DFT results

ZB GaAs, (O(As)–S(As)) defect complex, charge +1, spin 1/2, about Cs symmetry, nucleus: As with 4 Ga at 2.44 to 2.48 Å, 2.48 Å from the atom with the most spin, mean of 2 alike by PBEsol on HSE06 geometries (remark: this charge is never the stable one; the isotropic part lacks core polarization; in a test radical the isotropic part was over 25% off the all-electron value) => ⁷⁵As isotropic hfcc 95.5 MHz, ⁷⁵As anisotropic hyperfine constant b (A∥ = a + 2b) 25.4 MHz